- Ni (111)/B-terminated HfB$_2$ (0001) (aluminium diboride type) interface: r²SCAN+rVV10 (remark: this method failed its lab check) ideal work of separation 5.09 J/m², work of adhesion (capped at twice the metal surface energy) 4.94 J/m², contact angle 0 deg
- Mg (0001)/Ta$_2$C (0001) (anti-CdI2 type) interface: r²SCAN+rVV10 ideal work of separation 2.76 J/m², work of adhesion (capped at twice the metal surface energy) 1.33 J/m², contact angle 0 deg, interfacial separation 2.44 angstrom
- orthorhombic Ir$_2$Si (001) on an orthorhombic Sr$_2$Ge (001) substrate: r²SCAN+rVV10 (remark: this method failed a lab check: work of separation) ideal work of separation 2.26 J/m²
- tetragonal NiF$_2$ (101) on a hexagonal MoS$_2$ (0001) substrate: r²SCAN+rVV10 ideal work of separation 0.38 J/m², smallest cross-interface atomic separation 2.90 angstrom, potential step due to the interface dipole 0.39 eV
- Ti (0001)/TaN-terminated Ta$_2$N (10$\bar{1}$1) (ε-Fe2N type) interface: r²SCAN+rVV10 (remark: this method failed its lab check) ideal work of separation 4.49 J/m², work of adhesion (capped at twice the metal surface energy) 4.49 J/m², contact angle 30 deg
- orthorhombic Pt$_3$Ge$_2$ (100) on an orthorhombic ThSe$_2$ (001) substrate: r²SCAN+rVV10 (remark: this method failed a lab check: work of separation) ideal work of separation 1.74 J/m²
- cubic BP (110) on a cubic AlP (110) substrate: r²SCAN+rVV10 ideal work of separation 1.84 J/m², smallest cross-interface atomic separation 1.96 angstrom, potential step due to the interface dipole 0.90 eV
- AgMg (110)/ScN (001) (rock salt type) interface: r²SCAN+rVV10 (remark: this method failed its lab check) ideal work of separation 1.02 J/m², work of adhesion (capped at twice the metal surface energy) 1.02 J/m², contact angle 94 deg
- tetragonal ZnSnP$_2$ (100) on a cubic ZnSe (100) substrate, fit 2: r²SCAN+rVV10 work of separation W$_{sep}$ 1.95 J/m², min. cross-interface atomic distance 2.32 angstrom, interface dipole barrier -1.46 eV
- Fd-3m ZrMo2(110) on P-4m2 HgCdTe2(100) [zincblende (110)]: r²SCAN+rVV10 (remark: this method failed a lab check: work of separation) ideal work of separation 2.46 J/m²
- CsCl-type NdZn (110) on a cubic La$_2$Hf$_2$O$_7$ (110) substrate: r²SCAN+rVV10 (remark: this method failed a lab check: work of separation) ideal work of separation 1.10 J/m²
- Ccce AuSn4(010) on Fm-3m YSe(100): r²SCAN+rVV10 ideal work of separation 1.36 J/m², smallest cross-interface atomic separation 3.06 angstrom, Φ(AuSn$_4$) − Φ(YSe) 1.53 eV
- cubic TmAu (110) on a zircon-type ZrSiO$_4$ (110) substrate: r²SCAN+rVV10 (remark: this method failed a lab check: work of separation) ideal work of separation 1.42 J/m²
- P-62m Pd2Si(0001) on Fm-3m Cs2TeBr6(111): r²SCAN+rVV10 (remark: this method failed a lab check: work of separation) ideal work of separation 0.58 J/m²
- tetragonal Cu$_2$WS$_4$ (001) on an orthorhombic BaCO$_3$ (101) substrate: r²SCAN+rVV10 ideal work of separation 0.26 J/m², smallest cross-interface atomic separation 3.00 angstrom, potential step due to the interface dipole 0.14 eV
- orthorhombic RuAs$_2$ (001) on a tetragonal HfO$_2$ (101) substrate: r²SCAN+rVV10 ideal work of separation 1.03 J/m², smallest cross-interface atomic separation 1.91 angstrom, potential step due to the interface dipole 0.73 eV